Simulation summary

With r²SCAN, we obtain for B2 Ca1 Hf1 O6 (space group R-3) a lattice contribution to the thermal conductivity along a at 300 K (Boltzmann transport, r2SCAN functional) of 7.74 W/m-K, a lattice contribution to the thermal conductivity along b at 300 K (Boltzmann transport, r2SCAN meta-GGA) of 7.74 W/m-K, a c-axis lattice thermal conductivity at 300 K from the Boltzmann transport equation with r2SCAN of 4.67 W/m-K, a mean free path above which phonons carry half of the heat at 300 K (Boltzmann transport, r²SCAN) of 40.5 nm, a r2SCAN-BTE orientationally averaged lattice thermal conductivity at 300 K in the isotopically pure limit of 6.83 W/m-K and a Γ<sub>4ph</sub>/Γ<sub>total</sub> of heat-carrying phonons at 300 K (r2SCAN, BTE) of 4.4 %.

With r²SCAN, we obtain for Cu2 Ge1 S3 Se1 Zn1 (space group Cm) a lattice contribution to the thermal conductivity along a at 300 K (Boltzmann transport, r2SCAN functional) of 8.32 W/m-K, a lattice contribution to the thermal conductivity along b at 300 K (Boltzmann transport, r2SCAN meta-GGA) of 6.93 W/m-K, a c-axis lattice thermal conductivity at 300 K from the Boltzmann transport equation with r2SCAN of 7.67 W/m-K, a mean free path above which phonons carry half of the heat at 300 K (Boltzmann transport, r²SCAN) of 196.4 nm, a r2SCAN-BTE orientationally averaged lattice thermal conductivity at 300 K in the isotopically pure limit of 7.51 W/m-K and a Γ<sub>4ph</sub>/Γ<sub>total</sub> of heat-carrying phonons at 300 K (r2SCAN, BTE) of 12.8 %.